GGA-PBEsol gives TiTa11WSi3B14 [Pmmn] a G of 219 GPa and a modulus of elasticity in tension of 523 GPa.